crystal; system; functional; remark; zero-point energy correction to the activation energy from the adsorbed state [eV]; zero-point vibrational energy (ZPVE) correction to the TS energy, relative to the separated reactants [eV]
otherwise clean GaN(10-10) containing one In in the nearest equivalent top site not bonded to the site; "reaction NH3(g) + CH3* → NH2* + CH4(g) (exchange with a surface group; the molecule's H atom bonds to the surface group's C atom, and the rest of the molecule stays on the surface) at a surface Ga atom, a neighbouring N bears H, 1.32 nm² cell"; r2SCAN+rVV10; the saddle may be that of another motion; -0.06; 0.07